Simulation summary

* Y2LuAlO6 [R-3], -2% biaxial strain in the (10-10) plane: r2SCAN static k value 19.6
* Sc2OSeF2 [R-3m]: r2SCAN static k value 23.2
* BaB2SiTe6 [P1]: PBEsol static k value 14.9
* CsScSTe [R3m]: r2SCAN static k value 15.1
* NaH2N [Pmmn]: r²SCAN+D4 static k value 17.0
* LiAgSc2Te4 [I-4]: PBEsol static k value 9.7
* LuHfTaO6 [P4_2nm]: r2SCAN static k value 27.8
* K3BO3 [P6_3/m], with the lattice vectors of Tl3BO3: PBEsol static k value 3.9
* Zn3PI3 [Pm]: PBEsol static k value 9.3
* CuBiW2O8 [P1], (001)-plane biaxial strain: +0.5%: PBEsol static k value 42.3
* Cs4AuCuAs2 [C2/m], +0.75% uniaxial strain along [100]: PBEsol (remark: doubtful) static k value 14.1
* SrAgSCl [P4/nmm], +2.4% axial strain along [001] at fixed cross-section: r2SCAN static k value 53.9
* LuOF [P21/c]: r²SCAN+D4 static k value 9.7
* Rb2CaCl2I2 [I4/mmm]: LDA static k value 7.2
* AlPS2Se2 [P1]: PBEsol static k value 9.0
* RbH [R3m]: PBEsol static k value 7.9
* ordered Ba0.5Sr0.5O2 [Pmmm], 1/1 superlattice: LDA static k value 11.0
* NaAuF2 [R-3m]: PBEsol static k value 5.8
* HgBe3S3Se [R3m], +1% uniaxial strain along [11-20]: r2SCAN static k value 10.5
* hexagonal lithium peroxide [P6_3/mmc], (11-20)-plane biaxial strain: +2%: PBEsol static k value 10.4
* La2Y2O4TeSe [Amm2], (001)-plane biaxial strain: -1%: PBEsol static k value 24.1
* ZnCdGeSe4 [I-4]: PBEsol static k value 10.6
* wurtzite-derived beryllium silicon nitride, +1.6% (001) biaxial strain, out-of-plane dimension fixed: PBEsol static k value 9.1
* SbInO3 [R3c]: PBEsol static k value 12.5
* MgCd5S6 [Cm], -2.4% biaxial strain in the (010) plane: r2SCAN static k value 8.3
* Cs3Au3P2 [R-3m]: r2SCAN static k value 12.1
* CsKNaLiTe2 [Pmm2]: r²SCAN+D3(BJ) static k value 9.2
* CsBrF2 [Pnnm]: PBEsol static k value 6.0
* ordered Sn0.5Ge2.5N4 [F-43m]: PBEsol static k value 16.7
* LaY3O4F4 [I4mm]: PBEsol static k value 15.3
* Rb2LiIrBr6 [P-3m1], +2.4% (11-20) biaxial strain, out-of-plane dimension fixed: r2SCAN static k value 7.8
* Ag2TlBiCl6 [R3], +2% biaxial strain in the (0001) plane: r2SCAN static k value 14.1